Computed values

CH₃CH₂I(a) → C₂H₅(a) + I(a) on the Rh(111) surface with a preadsorbed fluorine density of 9.9 atoms/nm², cell cross-section 1.01 nm^2 / r²SCAN+rVV10//rev-vdW-DF2 (remark: the same calculation in rev-vdW-DF2 missed its lab check on clean surfaces' barriers; any barrier to entering the layer is left out; the slab's lower magnetic state isn't used) / energy of the transition state relative to the gas-phase reactant: -1.42 eV